gaseous MoCl5(hmds), name: (bis(trimethylsilyl)amido)pentachloromolybdenum by G0W0@ωB97X-D3(BJ)//ωB97X-D3(BJ) (remark: not checked against measurements) -> electron binding energy of occupied level 1, numbered downward from the highest with degenerate levels taken together 9.8 eV, electron binding energy of occupied level 2, numbered downward from the highest with degenerate levels taken together 9.8 eV, electron binding energy of occupied level 3, numbered downward from the highest with degenerate levels taken together 10.2 eV, electron binding energy of occupied level 4, numbered downward from the highest with degenerate levels taken together 10.3 eV, electron binding energy of occupied level 5, numbered downward from the highest with degenerate levels taken together 10.5 eV, electron binding energy of occupied level 6, numbered downward from the highest with degenerate levels taken together 10.9 eV
gaseous ZrCl4(NMe3), name: tetrachloro(trimethylamine)zirconium by G0W0@ωB97X-D3(BJ)//ωB97X-D3(BJ) (remark: not checked against measurements) -> electron binding energy of occupied level 1, numbered downward from the highest with degenerate levels taken together 11.0 eV, electron binding energy of occupied level 2, numbered downward from the highest with degenerate levels taken together 11.0 eV, electron binding energy of occupied level 3, numbered downward from the highest with degenerate levels taken together 11.6 eV, electron binding energy of occupied level 4, numbered downward from the highest with degenerate levels taken together 12.0 eV, electron binding energy of occupied level 5, numbered downward from the highest with degenerate levels taken together 12.4 eV, electron binding energy of occupied level 6, numbered downward from the highest with degenerate levels taken together 12.8 eV
gaseous BF3(OH2), name: aquatrifluoroboron by G0W0@ωB97X-D3(BJ)//ωB97X-D3(BJ) -> electron binding energy of occupied level 1, numbered downward from the highest with degenerate levels taken together 14.6 eV, electron binding energy of occupied level 2, numbered downward from the highest with degenerate levels taken together 14.6 eV, electron binding energy of occupied level 3, numbered downward from the highest with degenerate levels taken together 15.2 eV, electron binding energy of occupied level 4, numbered downward from the highest with degenerate levels taken together 15.8 eV, electron binding energy of occupied level 5, numbered downward from the highest with degenerate levels taken together 16.7 eV, electron binding energy of occupied level 6, numbered downward from the highest with degenerate levels taken together 18.5 eV
gaseous Zn(NMe2), name: (dimethylamido)zinc by G0W0@ωB97X-D3(BJ)//ωB97X-D3(BJ) (remark: not checked against measurements) -> electron binding energy of occupied level 1, numbered downward from the highest with degenerate levels taken together 7.7 eV, electron binding energy of occupied level 2, numbered downward from the highest with degenerate levels taken together 7.8 eV, electron binding energy of occupied level 3, numbered downward from the highest with degenerate levels taken together 8.0 eV, electron binding energy of occupied level 4, numbered downward from the highest with degenerate levels taken together 11.1 eV, electron binding energy of occupied level 5, numbered downward from the highest with degenerate levels taken together 11.6 eV, electron binding energy of occupied level 6, numbered downward from the highest with degenerate levels taken together 12.8 eV
gaseous Ni(CO)3(NMe3), name: tricarbonyl(trimethylamine)nickel by G0W0@ωB97X-D3(BJ)//ωB97X-D3(BJ) (remark: not checked against measurements) -> electron binding energy of occupied level 1, numbered downward from the highest with degenerate levels taken together 7.4 eV, electron binding energy of occupied level 2, numbered downward from the highest with degenerate levels taken together 7.5 eV, electron binding energy of occupied level 3, numbered downward from the highest with degenerate levels taken together 8.4 eV, electron binding energy of occupied level 4, numbered downward from the highest with degenerate levels taken together 10.6 eV, electron binding energy of occupied level 5, numbered downward from the highest with degenerate levels taken together 13.5 eV, electron binding energy of occupied level 6, numbered downward from the highest with degenerate levels taken together 13.9 eV
gaseous Hf(MeCp)(NMe2), name: (dimethylamido)(methylcyclopentadienyl)hafnium by G0W0@ωB97X-D3(BJ)//ωB97X-D3(BJ) (remark: not checked against measurements; a ground state's spin is unsure; spin-contaminated) -> electron binding energy of occupied level 1, numbered downward from the highest with degenerate levels taken together 5.8 eV, electron binding energy of occupied level 2, numbered downward from the highest with degenerate levels taken together 8.0 eV, electron binding energy of occupied level 3, numbered downward from the highest with degenerate levels taken together 8.8 eV, electron binding energy of occupied level 4, numbered downward from the highest with degenerate levels taken together 9.1 eV, electron binding energy of occupied level 5, numbered downward from the highest with degenerate levels taken together 10.8 eV, electron binding energy of occupied level 6, numbered downward from the highest with degenerate levels taken together 12.6 eV
gaseous W(CO)5, name: pentacarbonyltungsten by G0W0@ωB97X-D3(BJ)//ωB97X-D3(BJ) (remark: not checked against measurements) -> electron binding energy of occupied level 1, numbered downward from the highest with degenerate levels taken together 8.1 eV, electron binding energy of occupied level 2, numbered downward from the highest with degenerate levels taken together 8.3 eV, electron binding energy of occupied level 3, numbered downward from the highest with degenerate levels taken together 14.0 eV, electron binding energy of occupied level 4, numbered downward from the highest with degenerate levels taken together 14.7 eV, electron binding energy of occupied level 5, numbered downward from the highest with degenerate levels taken together 15.0 eV, electron binding energy of occupied level 6, numbered downward from the highest with degenerate levels taken together 15.8 eV
gaseous Mo(dmae), name: (2-dimethylaminoethoxo)molybdenum by G0W0@ωB97X-D3(BJ)//ωB97X-D3(BJ) (remark: not checked against measurements) -> electron binding energy of occupied level 1, numbered downward from the highest with degenerate levels taken together 5.8 eV, electron binding energy of occupied level 2, numbered downward from the highest with degenerate levels taken together 7.0 eV, electron binding energy of occupied level 3, numbered downward from the highest with degenerate levels taken together 7.4 eV, electron binding energy of occupied level 4, numbered downward from the highest with degenerate levels taken together 7.8 eV, electron binding energy of occupied level 5, numbered downward from the highest with degenerate levels taken together 9.6 eV, electron binding energy of occupied level 6, numbered downward from the highest with degenerate levels taken together 10.0 eV
gaseous InMe(acac), name: (acetylacetonato)(methyl)indium by G0W0@ωB97X-D3(BJ)//ωB97X-D3(BJ) (remark: not checked against measurements) -> electron binding energy of occupied level 1, numbered downward from the highest with degenerate levels taken together 7.1 eV, electron binding energy of occupied level 2, numbered downward from the highest with degenerate levels taken together 8.8 eV, electron binding energy of occupied level 3, numbered downward from the highest with degenerate levels taken together 9.8 eV, electron binding energy of occupied level 4, numbered downward from the highest with degenerate levels taken together 9.9 eV, electron binding energy of occupied level 5, numbered downward from the highest with degenerate levels taken together 10.4 eV, electron binding energy of occupied level 6, numbered downward from the highest with degenerate levels taken together 11.5 eV
gaseous ZnCl(OEt), name: chloro(ethoxo)zinc by G0W0@ωB97X-D3(BJ)//ωB97X-D3(BJ) -> electron binding energy of occupied level 1, numbered downward from the highest with degenerate levels taken together 10.2 eV
gaseous InH3(py), name: trihydrido(pyridine)indium by G0W0@ωB97X-D3(BJ)//ωB97X-D3(BJ) -> electron binding energy of occupied level 1, numbered downward from the highest with degenerate levels taken together 9.5 eV
gaseous RuCl2(CO), name: carbonyldichlororuthenium by G0W0@ωB97X-D3(BJ)//ωB97X-D3(BJ) (remark: not checked against measurements) -> electron binding energy of occupied level 1, numbered downward from the highest with degenerate levels taken together 9.5 eV, electron binding energy of occupied level 2, numbered downward from the highest with degenerate levels taken together 10.0 eV, electron binding energy of occupied level 3, numbered downward from the highest with degenerate levels taken together 10.2 eV, electron binding energy of occupied level 4, numbered downward from the highest with degenerate levels taken together 11.1 eV, electron binding energy of occupied level 5, numbered downward from the highest with degenerate levels taken together 11.2 eV, electron binding energy of occupied level 6, numbered downward from the highest with degenerate levels taken together 11.3 eV
gaseous TiCp(NMe2), name: (cyclopentadienyl)(dimethylamido)titanium by G0W0@ωB97X-D3(BJ)//ωB97X-D3(BJ) (remark: not checked against measurements) -> electron binding energy of occupied level 1, numbered downward from the highest with degenerate levels taken together 5.8 eV, electron binding energy of occupied level 2, numbered downward from the highest with degenerate levels taken together 6.5 eV, electron binding energy of occupied level 3, numbered downward from the highest with degenerate levels taken together 7.9 eV, electron binding energy of occupied level 4, numbered downward from the highest with degenerate levels taken together 8.8 eV, electron binding energy of occupied level 5, numbered downward from the highest with degenerate levels taken together 8.9 eV, electron binding energy of occupied level 6, numbered downward from the highest with degenerate levels taken together 10.5 eV
gaseous PdBr2, name: palladium dibromide by G0W0@ωB97X-D3(BJ)//ωB97X-D3(BJ) (remark: not checked against measurements) -> electron binding energy of occupied level 1, numbered downward from the highest with degenerate levels taken together 9.7 eV, electron binding energy of occupied level 2, numbered downward from the highest with degenerate levels taken together 10.1 eV, electron binding energy of occupied level 3, numbered downward from the highest with degenerate levels taken together 10.3 eV, electron binding energy of occupied level 4, numbered downward from the highest with degenerate levels taken together 10.4 eV, electron binding energy of occupied level 5, numbered downward from the highest with degenerate levels taken together 12.1 eV, electron binding energy of occupied level 6, numbered downward from the highest with degenerate levels taken together 12.7 eV
gaseous Ti(OMe)4(OH2), name: aquatetramethoxotitanium by G0W0@ωB97X-D3(BJ)//ωB97X-D3(BJ) (remark: not checked against measurements) -> electron binding energy of occupied level 1, numbered downward from the highest with degenerate levels taken together 9.8 eV, electron binding energy of occupied level 2, numbered downward from the highest with degenerate levels taken together 10.2 eV, electron binding energy of occupied level 3, numbered downward from the highest with degenerate levels taken together 10.4 eV, electron binding energy of occupied level 4, numbered downward from the highest with degenerate levels taken together 10.8 eV, electron binding energy of occupied level 5, numbered downward from the highest with degenerate levels taken together 11.1 eV, electron binding energy of occupied level 6, numbered downward from the highest with degenerate levels taken together 12.9 eV
gaseous Ir(dmae)2, name: bis(2-dimethylaminoethoxo)iridium by G0W0@ωB97X-D3(BJ)//ωB97X-D3(BJ) (remark: not checked against measurements) -> electron binding energy of occupied level 1, numbered downward from the highest with degenerate levels taken together 6.2 eV, electron binding energy of occupied level 2, numbered downward from the highest with degenerate levels taken together 6.3 eV, electron binding energy of occupied level 3, numbered downward from the highest with degenerate levels taken together 6.6 eV, electron binding energy of occupied level 4, numbered downward from the highest with degenerate levels taken together 6.8 eV, electron binding energy of occupied level 5, numbered downward from the highest with degenerate levels taken together 7.0 eV, electron binding energy of occupied level 6, numbered downward from the highest with degenerate levels taken together 8.6 eV
gaseous MoCl4(OiPr), name: tetrachloro(isopropoxo)molybdenum by G0W0@ωB97X-D3(BJ)//ωB97X-D3(BJ) (remark: not checked against measurements) -> electron binding energy of occupied level 1, numbered downward from the highest with degenerate levels taken together 9.1 eV, electron binding energy of occupied level 2, numbered downward from the highest with degenerate levels taken together 10.4 eV, electron binding energy of occupied level 3, numbered downward from the highest with degenerate levels taken together 10.7 eV, electron binding energy of occupied level 4, numbered downward from the highest with degenerate levels taken together 11.0 eV, electron binding energy of occupied level 5, numbered downward from the highest with degenerate levels taken together 11.2 eV, electron binding energy of occupied level 6, numbered downward from the highest with degenerate levels taken together 11.3 eV
gaseous PdCl2(PMe3), name: dichloro(trimethylphosphine)palladium by G0W0@ωB97X-D3(BJ)//ωB97X-D3(BJ) (remark: not checked against measurements) -> electron binding energy of occupied level 1, numbered downward from the highest with degenerate levels taken together 8.9 eV, electron binding energy of occupied level 2, numbered downward from the highest with degenerate levels taken together 9.3 eV, electron binding energy of occupied level 3, numbered downward from the highest with degenerate levels taken together 9.5 eV, electron binding energy of occupied level 4, numbered downward from the highest with degenerate levels taken together 10.5 eV, electron binding energy of occupied level 5, numbered downward from the highest with degenerate levels taken together 10.7 eV, electron binding energy of occupied level 6, numbered downward from the highest with degenerate levels taken together 10.7 eV
gaseous HfMe, name: methylhafnium by G0W0@ωB97X-D3(BJ)//ωB97X-D3(BJ) (remark: not checked against measurements) -> electron binding energy of occupied level 1, numbered downward from the highest with degenerate levels taken together 6.2 eV, electron binding energy of occupied level 2, numbered downward from the highest with degenerate levels taken together 6.4 eV, electron binding energy of occupied level 3, numbered downward from the highest with degenerate levels taken together 7.1 eV, electron binding energy of occupied level 4, numbered downward from the highest with degenerate levels taken together 10.3 eV, electron binding energy of occupied level 5, numbered downward from the highest with degenerate levels taken together 13.8 eV, electron binding energy of occupied level 6, numbered downward from the highest with degenerate levels taken together 21.6 eV
gaseous Zn(OH)2, name: dihydroxozinc by G0W0@ωB97X-D3(BJ)//ωB97X-D3(BJ) -> electron binding energy of occupied level 1, numbered downward from the highest with degenerate levels taken together 11.3 eV
gaseous SeI4, name: selenium tetraiodide by G0W0@ωB97X-D3(BJ)//ωB97X-D3(BJ) -> electron binding energy of occupied level 1, numbered downward from the highest with degenerate levels taken together 8.6 eV, electron binding energy of occupied level 2, numbered downward from the highest with degenerate levels taken together 9.0 eV, electron binding energy of occupied level 3, numbered downward from the highest with degenerate levels taken together 9.2 eV, electron binding energy of occupied level 4, numbered downward from the highest with degenerate levels taken together 10.6 eV, electron binding energy of occupied level 5, numbered downward from the highest with degenerate levels taken together 11.1 eV, electron binding energy of occupied level 6, numbered downward from the highest with degenerate levels taken together 11.2 eV
gaseous TaCl2(NH2), name: amidodichlorotantalum by G0W0@ωB97X-D3(BJ)//ωB97X-D3(BJ) (remark: not checked against measurements; a ground state's spin is unsure; spin-contaminated) -> electron binding energy of occupied level 1, numbered downward from the highest with degenerate levels taken together 7.3 eV, electron binding energy of occupied level 2, numbered downward from the highest with degenerate levels taken together 10.8 eV, electron binding energy of occupied level 3, numbered downward from the highest with degenerate levels taken together 12.3 eV, electron binding energy of occupied level 4, numbered downward from the highest with degenerate levels taken together 13.2 eV, electron binding energy of occupied level 5, numbered downward from the highest with degenerate levels taken together 13.8 eV, electron binding energy of occupied level 6, numbered downward from the highest with degenerate levels taken together 14.7 eV
gaseous Ti(OiPr)4, name: tetraisopropoxotitanium (TTIP) by G0W0@ωB97X-D3(BJ)//ωB97X-D3(BJ) (remark: not checked against measurements) -> electron binding energy of occupied level 1, numbered downward from the highest with degenerate levels taken together 9.6 eV, electron binding energy of occupied level 2, numbered downward from the highest with degenerate levels taken together 9.7 eV, electron binding energy of occupied level 3, numbered downward from the highest with degenerate levels taken together 10.4 eV, electron binding energy of occupied level 4, numbered downward from the highest with degenerate levels taken together 10.6 eV, electron binding energy of occupied level 5, numbered downward from the highest with degenerate levels taken together 10.9 eV, electron binding energy of occupied level 6, numbered downward from the highest with degenerate levels taken together 12.6 eV
gaseous MoMeF, name: fluoro(methyl)molybdenum by G0W0@ωB97X-D3(BJ)//ωB97X-D3(BJ) (remark: not checked against measurements) -> electron binding energy of occupied level 1, numbered downward from the highest with degenerate levels taken together 8.3 eV, electron binding energy of occupied level 2, numbered downward from the highest with degenerate levels taken together 8.5 eV, electron binding energy of occupied level 3, numbered downward from the highest with degenerate levels taken together 9.1 eV, electron binding energy of occupied level 4, numbered downward from the highest with degenerate levels taken together 10.3 eV, electron binding energy of occupied level 5, numbered downward from the highest with degenerate levels taken together 10.7 eV, electron binding energy of occupied level 6, numbered downward from the highest with degenerate levels taken together 13.6 eV